Computed values

As_S (next to 1 Th) in Cs₂BaThS₄ (space group P2/m) (x_As = 6.25%) was studied in DFT (r2SCAN), where its lattice constant a equals 7.828 Å, its lattice constant b equals 4.379 Å, its lattice constant c equals 8.505 Å, its mean distance from the doped site to its nearest neighbour equals 2.985 Å and its change in volume per atom equals 1.001 %.
Within DFT (r2SCAN), Cs₂MnZnF₆ (space group Fm-3m) is found to have a lattice constant a of 8.535 Å.
Within DFT (r2SCAN), In₃GaAl₄N₈ (space group P-4) is found to have a lattice constant a of 4.636 Å and a lattice constant c of 9.123 Å.
Within DFT (r2SCAN), P_N (site 2 of 2) in Hf₂Ti₃N₄ (space group P-3m1) (1 in every 16 substituted) is found to have a lattice constant a of 3.130 Å, a lattice constant c of 12.54 Å, a mean distance from the doped site to its 6 nearest neighbours of 2.386 Å and a change in volume per atom of 3.171 %.
P substituting for Ge in Mg8SiGe3 (space group Pm-3m) (1 in 6) was studied in DFT (r2SCAN), where its lattice constant a equals 6.319 Å, its mean distance from the doped site to its 8 nearest neighbours equals 2.771 Å and its change in volume per atom equals -1.328 %.
Fe_Mn in stannite-type CuMn₂InSe₄ (1 in every 8 substituted) was studied in DFT (r2SCAN), where its lattice constant a equals 5.798 Å, its lattice constant c equals 11.67 Å, its mean distance from the doped site to its 4 nearest neighbours equals 2.457 Å and its change in volume per atom equals -0.661 %.
W_Ta in Ba₂TiTaO₆ (space group Fm-3m) (1 in every 4 substituted) was studied in DFT (r2SCAN), where its lattice constant a equals 8.086 Å, its mean distance from the doped site to its 6 nearest neighbours equals 2.006 Å and its change in volume per atom equals -0.520 %.
Within DFT (r2SCAN), Zr₆AuAg (space group I4/mmm) is found to have a lattice constant a of 4.543 Å and a lattice constant c of 16.72 Å.